formula; space group; theory; result
CuPt-ordered InGaP₂; R3m, rhombohedral; Boltzmann equation in r2SCAN+rVV10; "off-diagonal share of the lattice thermal conductivity at 300 K from r2SCAN Boltzmann transport 0.20 %; lattice thermal conductivity anisotropy ratio κ_max/κ_min at 300 K (BTE, r2SCAN) 1.11; minimum principal component of κph(300 K) from the BTE at the r²SCAN level 41.60 W m⁻¹ K⁻¹; average frequency-normalised phonon linewidth at 300 K (Boltzmann transport, r2SCAN) 0.46 %; Tr(κL)/3 at 300 K from DFT (r2SCAN) and the Boltzmann transport equation 44.72 W m⁻¹ K⁻¹"
O9 Y1 Zr4; P1, triclinic; r2SCAN meta-GGA; "G 77 GPa; Young's modulus 204 GPa"